Simulation summary

Formula	Case	Functional	Remark	Result
reaction Co(iPr-dad)* → Co* + iPr-dad* on Si-terminated CoSi2(111)	iPr-dad: 1,4-diisopropyl-1,4-diazabutadiene	r2SCAN+rVV10//rev-vdW-DF2	this method puts whole depositions too far uphill	ΔEr (each adsorbed species calculated separately) -0.29 eV
HfO₂ (orthorhombic, (100) orientation) on SiO₂ (amorphous)	Si atom (bonded to 5 O at 1.66 to 1.82 Å; bonded to the added O; 3.4 Å into the amorphous SiO2 from the interface) at interstitial O (charge -2; 4.1 Å into the amorphous SiO2 from the interface) in a stack	HSE06 ΔSCF	atoms' shifts narrowly missed their lab check; one small model of the interface; atoms move off their sites; the frozen core made Si's shifts 12% too large in test molecules; not converged with the cell's size	core-level shift (CLS) of Si 2p from its mean binding energy inside the pristine (defect-free) amorphous SiO₂ -1.59 eV